Calculated properties

According to RPBE on r2SCAN+rVV10 geometries, a single Cr atom adsorbed on a free-standing 1H-MoS2 monolayer containing one substitutional Re at one Mo site (remark: not checked against measurements; the top is a crossing of two electronic states; assumes that the spin changes freely) has an out-of-plane migration barrier through the layer from the landing site of 1.56 eV.
At the transition-state theory on optB88-vdW//r2SCAN+rVV10 (no better than guessing on published processes) level, the initial uptake of HfCl4 after the inhibitor (dimethylamino)trimethylsilane (100 Pa; a layer with a one-molecule gap in each cell wherever it stays) on bare Cu(111) versus amorphous Si2N2O with 1.7 NH2, 3.4 OH and 3.4 NH per nm² (P_prec = 10 Pa) (remark: r2SCAN+rVV10 missed its lab check on sticking probabilities; first steps on ideal surfaces, not a film's selectivity; one patch of a glass that a learned potential made; the limits are for a further step that takes 1 s or no time; the slab has a lower form; this approach missed its lab check on selectivity) shows a lower limit of log10 of the uptake-rate ratio Cu(111)/Si2N2O at 150 °C of -7.9, a lower limit of log10 of the uptake-rate ratio Cu(111)/Si2N2O at 250 °C of -8.9, a lower limit of log10 of the uptake-rate ratio Cu(111)/Si2N2O at 350 °C of -9.4, an upper limit of the common logarithm of the uptake rate on Cu(111) divided by that on Si2N2O, 150 °C of 0.1, an upper limit of the common logarithm of the uptake rate on Cu(111) divided by that on Si2N2O, 250 °C of 0.7 and an upper limit of the common logarithm of the uptake rate on Cu(111) divided by that on Si2N2O, 350 °C of 1.2.
According to r2SCAN ΔSCF, a hydroxyl's O at an O vacancy holding two H (charge +2) in amorphous 10:1:1 indium-gallium-zinc oxide (remark: a learned potential made the glass) has a 1σ spread of the O 1s core-level binding-energy shift over 4 sites of 0.26 eV.
At the LAK on r2SCAN geometries level, a Ga atom (bonded to 4 O; 3.46 Å from the defect) at an O vacancy (charge 0; the missing O was bonded to 2 In and 1 Ga; nearest metals In at 1.5 Å, In at 1.8 Å, Ga at 1.9 Å, Ga at 3.5 Å and In at 3.6 Å) in amorphous In-Ga mixed oxide with a molar In-to-Ga ratio of 2:1 (remark: such values missed their lab check; a learned potential made the glass) shows a ⁷¹Ga quadrupolar coupling constant C_Q of -12.1 MHz.
According to DFT-PBEsol, the Ti adatom on Al-terminated D022 Al3Ti(103) (ideal cut, lowest-energy termination) (remark: not checked against measurements; its lowest form is Ti on Al's site plus Al adatom; may include the magnetism of the slab's underside; uses lower magnetic states in which it wasn't relaxed; this ideal face wouldn't be stable in equilibrium) has an effective formation energy for the stoichiometric composition of the bulk at 300 °C, relative to that bulk of 1.00 eV.
According to r2SCAN+rVV10, a shorted metal-ferroelectric-metal structure of Pca2_1 HfO2(001) with N-terminated VN(111) as top and bottom electrodes (abrupt-interface monodomain model, film of 8 cation planes numbered in the direction P points, VN (rock salt) epitaxially strained to the film, P vs. cubic fluorite) (remark: not checked against measurements; an electrode reconstructed) has a N(E_F) in cation plane 1 of 0.012 per eV per cation, a N(E_F) in cation plane 2 of 0.00045 per eV per cation, a N(E_F) in cation plane 3 of 3.9e-05 per eV per cation, a N(E_F) in cation plane 4 of 3.7e-06 per eV per cation, a N(E_F) in cation plane 5 of 1.3e-05 per eV per cation and a N(E_F) in cation plane 6 of 0.00013 per eV per cation.
According to DFT-r2SCAN, Mn on Al's site at the antiphase boundary on (110) in RuAl [Pm-3m] (with a shift of 1/2[1-11], after sliding sideways from the ideal structure) has a shortest interatomic distance from Mn at the site adjacent to the fault plane (closest site) of 2.547 Å, a nearest-neighbor distance of Mn far from the fault of 2.571 Å and a relaxation volume Ω_rel in the bulk-like region distant from the fault of -0.2 Å^3.
According to r2SCAN+rVV10, the reaction Ru(tmm)(CO)3 → Ru(tmm)(CO)2* + CO* (Ru(tmm)(CO)3 = tricarbonyl(trimethylenemethane)ruthenium) at a full inhibitor layer of benzenethiol (bound by PhSH → C6H5* + S* + ½ H2; 1.9 per nm²), less one molecule per cell, on clean Ru(0001) surface (supercell area of 1.57 nm²) (remark: not checked against measurements) has an energy change of reaction from isolated reactants to adsorbed products of -3.97 eV.
At the ωB97X-D3(BJ) level, gaseous CH2CN⁺ (singlet, cation of: cyanomethyl radical) shows a ZPVE of 0.866 eV, a lowest vibrational frequency in the harmonic approximation of 255 1/cm and a highest ν_harm of 3220 1/cm.
According to scalar-relativistic MP2, a free pair of neutral chromium and hafnium atoms (lowest electronic state found, relative to the separated-atom limit) (remark: not checked against measurements; lacks spin-orbit coupling, which matters here; less sure, as one determinant describes the pair poorly; far from CCSD(T), as second order isn't enough) has an interatomic potential energy U(r) at r = 1.5 Å of 2.365 eV, an interatomic potential energy U(r) at r = 1.6 Å of -3.483 eV and an interatomic potential energy U(r) at r = 1.8 Å of -1.773 eV.
At the DFT-r2SCAN level, an N dangling bond (backed by two Si) with added H near the interface of SiO2 on Si3N4 (z = 6.0 Å into amorphous Si3N4, with z = 0 at interface 2) (remark: one site in one model; shallow levels aren't counted; a lower structure may be missing) shows a stable charge q between the valence and conduction band edges of a-Si3N4 of 0.00 e.
According to DFT (LDA), Hf0.5Zr0.5O2 with the monoclinic P21/c structure, Pb acceptors on 9.38% of the cation sublattice, O-site vacancies (4.69%) providing charge compensation (fully relaxed Zr15Hf14Pb3O61 supercell, one special quasi-random structure) (remark: not checked against measurements) has a min(a_pc, b_pc, c_pc) of 5.119 Å, a b_pc (a_pc ≤ b_pc ≤ c_pc) of 5.131 Å and a long-axis lattice parameter of the pseudocubic cell of 5.264 Å.
According to r2SCAN with HSE06 band edges, a substitutional Cu impurity at the Zr site (CuZr) in HfZrO4 [P-1] (alloy with ordered site occupancies, growth conditions best suited to forming the defect, μ_Cu − μ_Cu(elemental) = -0.47 eV, μ_Zr − μ_Zr(elemental) = -9.04 eV) (remark: not checked against measurements) has a charge-state +3 formation energy (E_F at the VB maximum) of 1.94 eV, a charge-state +2 formation energy (E_F at the VB maximum) of 2.28 eV, a charge-state +1 formation energy (E_F at the VB maximum) of 2.93 eV, a charge-state 0 formation energy (E_F at the VB maximum) of 3.79 eV, a charge-state -1 formation energy (E_F at the VB maximum) of 4.57 eV and a charge-state -2 formation energy (E_F at the VB maximum) of 6.46 eV.
According to DFT-PBEsol, the 180° domain wall on the (31-40) plane in wurtzite GaN (IDB*, kink density 1 per 3.5 cells, wall displacement via kink migration, ε_xx = ε_yy = -2% with z along the polar axis) (remark: not checked against measurements) has a domain wall energy of 399.7 mJ/m², a Peierls energy barrier for one-step translation of the whole domain wall of 174.5 mJ/m² and a polarization difference across the domain wall of 284.2 μC/cm2.
According to ωB97X-D3(BJ), gaseous RuOCl4 (name: tetrachlorooxoruthenium) has a ZPVE of 0.263 eV, a lowest vibrational frequency in the harmonic approximation of 66 1/cm and a highest ν_harm of 1156 1/cm.
According to scalar-relativistic MP2, an isolated pair of neutral Ti and I atoms (lowest electronic state found, classical scattering by the repulsive part of the potential, by centre-of-mass energy) (remark: not checked against measurements; less sure, as one determinant describes the pair poorly) has a momentum-transport cross section for collisions at 100 eV of 4.84 Å², a momentum-transport cross section for collisions at 300 eV of 2.93 Å², a momentum-transport cross section for collisions at 1000 eV of 1.49 Å² and a momentum-transport cross section for collisions at 3000 eV of 0.758 Å².
According to r2SCAN+rVV10, bis(dimethylamino)dimethylsilane adsorbed on AlN(0001) with every outermost Al atom capped, 75% by NH2 and 25% by NH3 (supercell area of 1.00 nm²) (remark: the polar slab has an unscreened field) has a dipole moment change per cell upon adsorption (positive end outward = positive) of 0.11 e Å, a ZPE correction to E_ads of 0.03 eV and an entropy change on adsorption (harmonic approximation, 250 °C, 1 bar) of -185 J/(mol K).
According to PBE0-D3(BJ)//ωB97X-D3(BJ), bond scission in a free NiCl2(PH3) molecule to form NiCl2 and PH3 (remark: not checked against measurements) has a bond dissociation energy (BDE) at 0 K of 0.86 eV.
According to r2SCAN + SOC + Boltzmann transport with a constant mean free path, Y2Ni2Sn [Immm] (r2SCAN structure, axes a < b < c) (remark: not checked against measurements) has an orbital MR (B ⊥ I, Bλ = 100 T nm, three-axis average) of 1.4 %, an orbital MR (B ⊥ I, Bλ = 1000 T nm, three-axis average) of 46 %, a longitudinal orbital MR (three-axis average, field × mean free path = 100 T nm) of 0.51 % and a longitudinal orbital MR (three-axis average, field × mean free path = 1000 T nm) of 13 %.
According to HSE06 ΔSCF on r2SCAN+rVV10 geometries, a Hf atom (in Cl3Hf; bonded to 3 Cl, and to 2 O of the surface) of the adsorbed product of the step HfCl4 → HfCl3* + Cl* on unfunctionalized (0001) face of hexagonal La2O3 (0.83 nm⁻² coverage) (remark: not checked against measurements; the product may have lower forms; a little less sure, as it converged slowly; less sure for a transition metal in a compound) has a Hf 4f7/2 BE shift from Hf with 4 bonded Cl neighbors in HfCl4 vapor of -3.42 eV.
At the PBEsol Born charges level, the cell's unreacted Si-H bonds (8, held in place) around the step SiH3* → SiH* + H2(g) (at two bonded surface atoms (Ge-SiH3 and Ge-H)) on otherwise H-passivated (110) surface of Si (simulation cell of 1.3 nm²) (remark: not checked against measurements; the product may have lower forms; rough, from few k-points) shows a total IR int. of their str. modes (after step, out-of-plane E-field) of 41 km/mol.
At the r2SCAN+rVV10//rev-vdW-DF2 level, the reaction Ni(iPr-dad)2* → Ni(CH3CH(CH3)NCHCNCH(CH3)CH3)(iPr-dad)* + H* on Si-terminated NiSi2(111) (iPr-dad: 1,4-diisopropyl-1,4-diazabutadiene) (remark: this method puts whole depositions too far uphill) shows a reaction energy at infinite separation of the adsorbed species of -2.51 eV.
According to DFT-HSE06, a substitutional F impurity at the P site (FP) in GaP has a transition level (+2/0) above E_v of 0.80 eV and a transition level (+2/0) below E_c of 1.46 eV.
At the r2SCAN+rVV10 level, the reaction La-O + NH3 → La-NH2 + H-O of one molecule with one La-O bond in amorphous phase of LaAlO3 (at one 2.59 Å bond picked as typical, with the attacked La bonded to 7 O, and the leaving O to 1 Al and 3 La at angles of 92°, 99° and 102° to the bond, at the transition state) (remark: a learned potential made the glass; other bonds change too; a higher saddle may lie on the way) shows an atoms-in-molecules (AIM) charge on the La undergoing attack of 2.14 e, an atoms-in-molecules (AIM) net charge of the leaving oxygen of -1.46 e, a q_Bader(N of the molecule) of -1.40 e and a QTAIM charge of the transferred H atom of 0.54 e.
According to r2SCAN+rVV10, a Cl atom (in C3H7Cl2Si; bonded to Si; accepting an H bond from O; one of 2 alike) of reacted Si(nPr)Cl3 (split into C3H7Cl2Si (on O) and Cl (on Si)) on dehydrated a-SiO2 (strained, exposed Si sites, 1.4 free OH nm⁻²) (0.69 nm⁻² coverage) (remark: one small patch, and a learned potential made the glass; the surface is metastable, as it has a lower form; other products may be lower) has a d(Cl–Si) of 2.06 Å, a H···A contact length of the accepted hydrogen bond (D = O) of 2.49 Å and a z − z(top heavy atom of the adsorbate-free surface) of 1.2 Å.
According to unimolecular rate theory on ωB97M-V//PBE0-D3(BJ), gaseous cyclo[CH(SiI3)CHCHCHCH] (10 Pa in 100 Pa of N2) (remark: this method missed its lab check on main-group rates; faster routes may be missing) has a log10 of the upper limit to the total single-step unimolecular decomposition rate in s⁻¹ at 100 °C of -19.8, a log10 of the upper limit to the total single-step unimolecular decomposition rate in s⁻¹ at 200 °C of -11.3, a log10 of the upper limit to the total single-step unimolecular decomposition rate in s⁻¹ at 300 °C of -5.8, a log10 of the upper limit to the total single-step unimolecular decomposition rate in s⁻¹ at 400 °C of -2.0 and a minimum possible temperature for the overall single-step unimolecular decomposition rate to reach 0.01 s⁻¹ of 400 °C.
At the rev-vdW-DF2 on r2SCAN+rVV10 geometries level, the reaction Si-N + H2 → Si-H + H-N of one molecule with one Si-N bond in amorphous SiOCN with 11 at.% H (Si40O40N18C10H14 model) (for one 1.73 Å Si–N bond chosen for a low-energy transition state, attacked Si bonded to 2 O, 1 N and 1 C, leaving N bonded to 3 Si at 107° and 135° to that bond) (remark: barely checked against measurements; the glass is a bond-switching model; probably about 0.2 eV too low, to judge by coupled cluster on molecules; the highest of 2 saddles; the attacked bond doesn't fully break) shows a transition state energy E_TS (referenced to the free gas and pristine glass) of 1.98 eV and a barrier height from the molecule's lowest-energy configuration adjacent to the bond of 2.13 eV.
At the scalar-relativistic CCSD(T) level, a free pair of neutral hydrogen and titanium atoms (lowest-lying state found, central collision (b = 0), energy in the centre-of-mass frame) (remark: not checked against measurements) shows a distance of closest approach at 1 eV of 1.187 Å, a distance of closest approach at 3 eV of 1.074 Å, a distance of closest approach at 10 eV of 0.866 Å, a distance of closest approach at 30 eV of 0.647 Å, a distance of closest approach at 100 eV of 0.4384 Å and a distance of closest approach at 300 eV of 0.2787 Å.
According to RPBE, the Ru adatom on Si-terminated CsCl-type RuSi(210) (ideal cut, lowest-energy termination) (remark: not checked against measurements; uses lower magnetic states in which it wasn't relaxed; this ideal face wouldn't be stable in equilibrium) has an effective formation energy for the stoichiometric composition of the bulk at 300 °C, relative to that bulk of 0.92 eV.
According to r2SCAN ΔSCF, an In atom (with a share of the trapped electrons; neighbours O at 2.14, 2.18 and 2.24 Å; nearest metal Zn at 2.94 Å; 2.59 Å from the defect) at interstitial H (charge -1; as a hydroxyl; nearest metals Zn at 2.4 Å, In at 2.6 Å, In at 2.6 Å, Zn at 2.8 Å and In at 3.2 Å) in InGaZnO4 (amorphous) (remark: not checked against measurements; a learned potential made the glass; it may ionize in a larger cell; metals trap two of the electrons, and in HSE06 such forms are almost never as stable as charge +1; includes a lasting rearrangement of the glass; without the cell's charged background, about 0.2 eV higher per unit of positive charge) has an In 3d core-level shift (CLS) from the mean In binding energy in the pristine film of -0.86 eV.
At the DFT-HSE06 level, Ru_Mo in free-standing monolayer 2H-MoTe2 (remark: such sites, shapes and spins missed their lab check) shows a net magnetic moment from spin at q = +2 of 0.0 μ_B, a d_min(Ru–Te) in charge state +2 of 2.66 Å, a Bader (QTAIM) charge of the Ru atom, q = +2 of -0.22 e, a net magnetic moment from spin at q = +1 of 1 μ_B, a d_min(Ru–Te) in charge state +1 of 2.59 Å and a Bader (QTAIM) charge of the Ru atom, q = +1 of -0.19 e.
According to LAK + a Boltzmann-Landauer line model, a polycrystalline bcc Mo interconnect line with a 0.5 nm nonconducting liner (trench twice as deep as wide, 295 K, diffuse (p = 0) walls, grain length equal to conductor width) (remark: not checked against measurements; some of the line model's inputs missed their lab checks; the grain boundaries' resistance may not be converged) has a resistance per length, 8 nm wide trench of 2540 Ω/μm, a resistance per length, 10 nm wide trench of 1300 Ω/μm, a resistance per length, 15 nm wide trench of 411 Ω/μm, a resistance per length, 20 nm wide trench of 189 Ω/μm and a resistance per length, 50 nm wide trench of 19.1 Ω/μm.